[GGA-PBEsol] Ti3TaCoAl5 (1 1 0) (P4mm, tetragonal), slab thickness = 5.9 Å: density of states within about 0.2 eV of the Fermi energy = 0.951 states/eV per atom
[HSE] ordered CuGa0.75Al0.25O2 (P2/m, monoclinic), lead at the copper position (site 1 of 2), on 1 of 8 sublattice sites: computed energy gap between occupied and unoccupied states = 0.000 eV
[GGA-PBEsol] Co2CuAl2 (R-3m), neutral Al vacancy, 35-atom cell: density of states within about 0.4 eV of the Fermi energy = 0.985 states/eV per atom, degree of spin polarisation around EF = -43.63 %, net spin magnetisation per cell = 14.2 Bohr magnetons, largest local spin magnetic moment μ_spin = 1.329 Bohr magnetons
[DFT-LDA] Cs2PdHgCl6 (1 0 0) (I4/mmm, tetragonal), slab thickness = 14.8 Å: ionization potential = 6.15 eV
[GGA-PBEsol] Cu4ZnAl3 (Pmma), neutral Zn-on-Cu antisite (site 2 of 2), 32-atom cell, from the pure elements: formation energy E_f = 0.66 eV
[GGA-PBEsol] SnPt2O6 (C2/m) (remark: doubtful: it includes the strain energy of another functional's geometry): E_f = -0.83 eV per atom
[HSE] ordered Sr4.5Ca0.5Si3 (C2/m, monoclinic): density of states within about 0.4 eV of the Fermi energy = 0.370 states/eV per atom
[r²SCAN] Ta15Sc2Nb13C15 (Cm, monoclinic), dopants far apart: d_min(Sc–Sc) = 7.629 Å
[HSE] ScFe4Al8 (I4/mmm, tetragonal), neutral antisite scandium on the iron sublattice, 26-site supercell: density of states within about 0.4 eV of the Fermi energy = 0.311 states/eV per atom, degree of spin polarisation around EF = -18.85 %, net spin magnetisation per cell = 14.23 Bohr magnetons, largest local spin magnetic moment μ_spin = 2.566 Bohr magnetons
[r²SCAN] ordered Hf0.5Ti0.5W7 (Cmmm, orthorhombic), neutral tungsten-site vacancy (site 5 of 6), 32-atom host supercell, chemical potentials taken from the elemental phases: formation energy E_f = 4.82 eV
[PBEsol0] ordered Cd0.8Zn0.2Se0.8Te0.2 (Cm, monoclinic): computed max. energy gap near EF = 1.968 eV, computed energy gap between occupied and unoccupied states = 1.968 eV
[r²SCAN] body-centered tetragonal tin (1 0 1) (I4/mmm, tetragonal), slab thickness = 7.7 Å: average nearest-neighbor distance ⟨dNN⟩ = 3.073 Å, slab thickness between the outermost nuclei = 4.756 Å, minimum nearest-neighbour distance = 3.073 Å